Computed values

Task: estimate the rev-vdW-DF2//r2SCAN+rVV10 result for the reaction [C6H13S]* + HfCl4 → Cl* + [C6H13S]HfCl3* at a full inhibitor layer of hexanethiol (bound by HexSH → C6H13S* + ½ H2; 5.7 per nm²), less one molecule per cell, on Ru (0001), bare (1.57 nm² cell) (remark: not checked against measurements; the top may be a constrained point on the way into the layer).
Answer: ETS relative to the separated reactants 0.49 eV

Task: estimate the ωB97X-D3(BJ) result for the gas-phase silylation Ru(EtCp)2 + SiH4 → Ru(EtCp)(SiH3) + EtCpH (EtCpH: 1-ethylcyclopentadiene).
Answer: relative entropy ΔS of the singlet TS in step 1 of 2 at 298 K and 1 bar (separated reactants as zero) -146.5 J/(mol K) and ΔZPE‡ relative to separated reactants (singlet path, step 1 of 2) 4.4 kJ mol⁻¹

Q: What does PBEsol ΔSCF on r2SCAN+rVV10 geometries give for a Hf atom (in C6H18HfN3; bonded to 3 N, and to 2 S of the surface) of the adsorbed product of the step S-H* + Hf(NMe2)4 → S-Hf(NMe2)3* + HNMe2 on zinc-blende ZnS(110), with one H2S for each top Zn, a third of them split into SH and H (coverage 0.82 per nm²) (remark: not checked against measurements; the surface is metastable, as it has a lower form; the product may have lower forms; less sure for a transition metal in a compound)?
A: The shift of the Hf 4f7/2 core-electron binding energy (CEBE) from that of Hf bonded to 4 N in an isolated Hf(NMe2)4 molecule is -0.20 eV.

Q: What does ωB97X-D3(BJ) give for gaseous SiHBrI⁺ (singlet, cation of: bromoiodosilyl radical)?
A: The Hirshfeld atomic charge of Si is 0.53 e, the Hirshfeld atomic charge of H is 0.02 e, the Hirshfeld atomic charge of Br is 0.17 e and the Hirshfeld atomic charge of I is 0.28 e.

Q: What does r2SCAN+rVV10 give for wurtzite Ga0.75Sc0.25N with Y on 8.33% of the cation sites (stress-free, one quasi-random Ga32Sc12Y4N48 cell)?
A: The mass density ρ is 5.272 g/cc, the effective polar phonon frequency for E ⊥ c is 524 1/cm and the effective polar-mode frequency along the c-axis is 441 1/cm.

Task: estimate the r2SCAN on r2SCAN+rVV10 geometries result for the reaction Hf-O + H2O → Hf-OH + H-O of one molecule with one Hf-O bond in amorphous HfSiO4 network (at one 2.01 Å bond picked for a low transition state, with the attacked Hf bonded to 6 O, and the leaving O to 1 Si and 1 Hf at an angle of 103° to the bond) (remark: barely checked against measurements; a learned potential made the glass; other bonds change too; probably about 0.2 eV too low, to judge by coupled cluster on molecules; the search is unsure in glasses with a metal; next to no barrier is left with zero-point energy; the attacked bond doesn't fully break).
Answer: energy barrier relative to the most stable pre-reaction complex at the bond 0.05 eV

Q: What does PBEsol give for substitutional Ir on the Mo site at the 1/2⟨111⟩ edge dislocation in Mo (molybdenum) (Im-3m, no. 229) (Burgers vector 1/2⟨111⟩, line along ⟨112⟩, glide plane (110), one defect per 7.7 Å of line)?
A: The Ir nearest-neighbour distance in bulk is 2.75 Å and the Löwdin partial charge of Ir in bulk material is 0.23 e.

Q: What does rev-vdW-DF2 give for W(CH3)Cl5* + H* → WCl5* + CH4* on W(110) (remark: this method missed its lab check; the path may rise further; the barrier may be far too high, as the path may not begin at the reactant's lowest pose; only an estimate, as no saddle converged)?
A: The energy barrier measured from the isolated adsorbed reactants is 0.35 eV.